With DD-PBE0, we obtain for the nitrogen-on-oxygen substitutional defect in InGaZnO₄ (amorphous, low density, 5.24 g/cm³) (mean over sites) (remark: a learned potential made the glass; not checked against measurements, and a related check on crystals missed) a ΔE for filling V_O with ½N₂ (q = 0 → -1, E_F = E_CBM, negative if favorable) of -0.34 eV and a ΔE for filling V_O with ½N₂ (q = +2 → -1, E_F = E_CBM, negative if favorable) of -1.77 eV.
Calculations on O-site N in amorphous In-Zn mixed oxide ([In]:[Zn] = 1:3) (at an O site originally bonded to Zn at 1.92 Å, Zn at 1.96 Å, Zn at 1.99 Å, Zn at 2.02 Å) with DFT-HSE06 (remark: a learned potential made the glass; not checked against measurements, and a related check on crystals missed; one site in one model) yield a ΔE for filling V_O with ½N₂ (q = 0 → -1, E_F = E_CBM, negative if favorable) of 1.20 eV and a ΔE for filling V_O with ½N₂ (q = +2 → -1, E_F = E_CBM, negative if favorable) of 1.92 eV.
Calculations on N on O's site in amorphous In-Zn oxide (In:Zn = 1:1) (at an O site originally bonded to In at 2.10 Å, In at 2.14 Å, In at 2.17 Å, In at 2.18 Å) with DFT-HSE06 (remark: a learned potential made the glass; not checked against measurements, and a related check on crystals missed; one site in one model) yield a ΔE for filling V_O with ½N₂ (q = 0 → -1, E_F = E_CBM, negative if favorable) of 0.79 eV and a ΔE for filling V_O with ½N₂ (q = +2 → -1, E_F = E_CBM, negative if favorable) of 1.43 eV.
Calculations on F on O's site in amorphous In-Ga-Zn oxide (In:Ga:Zn = 2:1:1) (at an O site originally bonded to Ga at 1.83 Å, Ga at 1.84 Å, Zn at 2.03 Å) with HSE06 (relaxed in HSE06) (remark: a learned potential made the glass; not checked against measurements; one site in one model) yield a ΔE for filling V_O with ½F₂ (q = 0 → +1, E_F = E_CBM, negative if favorable) of -4.57 eV and a ΔE for filling V_O with ½F₂ (q = +2 → +1, E_F = E_CBM, negative if favorable) of -3.83 eV.
Calculations on N_O in amorphous In-Ga-Zn-O (In:Ga:Zn = 4:1:1) (mean over sites) with HSE06 (relaxed in HSE06) (remark: a learned potential made the glass; not checked against measurements, and a related check on crystals missed; only 7 of 14 sites gave a value; the sites that gave a value needn't be typical) yield a ΔE for filling V_O with ½N₂ (q = 0 → -1, E_F = E_CBM, negative if favorable) of 1.04 eV.
With HISS, we obtain for N_O in amorphous In-Ga-Zn-O (In:Ga:Zn = 4:2:3) (at an O site originally bonded to In at 2.07 Å, In at 2.10 Å, In at 2.17 Å) (remark: a learned potential made the glass; not checked against measurements, and a related check on crystals missed; one site in one model) a ΔE for filling V_O with ½N₂ (q = 0 → -1, E_F = E_CBM, negative if favorable) of 1.10 eV and a ΔE for filling V_O with ½N₂ (q = +2 → -1, E_F = E_CBM, negative if favorable) of 0.71 eV.
With DD-PBE0, we obtain for F_O in amorphous In-Ga-Zn-O (In:Ga:Zn = 1:3:2) (at an O site originally bonded to Ga at 1.86 Å, Ga at 1.89 Å, In at 2.19 Å) (remark: a learned potential made the glass; not checked against measurements; one site in one model) a ΔE for filling V_O with ½F₂ (q = 0 → +1, E_F = E_CBM, negative if favorable) of -3.82 eV and a ΔE for filling V_O with ½F₂ (q = +2 → +1, E_F = E_CBM, negative if favorable) of -5.73 eV.
Calculations on Cl on O's site in amorphous In-Ga-Zn oxide (In:Ga:Zn = 5:1:3) (mean over sites) with DFT-HSE06 (remark: a learned potential made the glass; not checked against measurements; the sites that gave a value needn't be typical) yield a ΔE for filling V_O with ½Cl₂ (q = 0 → +1, E_F = E_CBM, negative if favorable) of -1.40 eV and a ΔE for filling V_O with ½Cl₂ (q = +2 → +1, E_F = E_CBM, negative if favorable) of -0.91 eV.
Calculations on O-site N in amorphous In-Zn mixed oxide ([In]:[Zn] = 1:5) (at an O site originally bonded to Zn at 1.94 Å, Zn at 1.94 Å, Zn at 2.03 Å, Zn at 2.14 Å) with HISS (remark: a learned potential made the glass; not checked against measurements, and a related check on crystals missed; one site in one model) yield a ΔE for filling V_O with ½N₂ (q = 0 → -1, E_F = E_CBM, negative if favorable) of 0.79 eV and a ΔE for filling V_O with ½N₂ (q = +2 → -1, E_F = E_CBM, negative if favorable) of 1.18 eV.
Calculations on N on O's site in amorphous In-Ga-Zn oxide (In:Ga:Zn = 3:1:2) (at an O site originally bonded to Ga at 1.80 Å, In at 2.07 Å, In at 2.24 Å) with DD-PBE0 (remark: a learned potential made the glass; not checked against measurements, and a related check on crystals missed; one site in one model) yield a ΔE for filling V_O with ½N₂ (q = 0 → -1, E_F = E_CBM, negative if favorable) of 0.61 eV and a ΔE for filling V_O with ½N₂ (q = +2 → -1, E_F = E_CBM, negative if favorable) of 0.29 eV.
Calculations on O-site F in amorphous In-Zn mixed oxide ([In]:[Zn] = 5:1) (at an O site originally bonded to Zn at 2.07 Å, In at 2.16 Å, In at 2.19 Å, In at 2.33 Å) with DFT-r2SCAN (remark: a learned potential made the glass; not checked against measurements; one site in one model) yield a ΔE for filling V_O with ½F₂ (q = 0 → +1, E_F = E_CBM, negative if favorable) of -5.29 eV and a ΔE for filling V_O with ½F₂ (q = +2 → +1, E_F = E_CBM, negative if favorable) of -3.42 eV.
With DFT-HSE06, we obtain for Cl_O in amorphous In-Ga-Zn-O (In:Ga:Zn = 1:2:1) (at an O site originally bonded to Ga at 1.85 Å, Zn at 1.94 Å, In at 2.27 Å) (remark: a learned potential made the glass; not checked against measurements; one site in one model) a ΔE for filling V_O with ½Cl₂ (q = 0 → +1, E_F = E_CBM, negative if favorable) of -2.14 eV and a ΔE for filling V_O with ½Cl₂ (q = +2 → +1, E_F = E_CBM, negative if favorable) of -3.30 eV.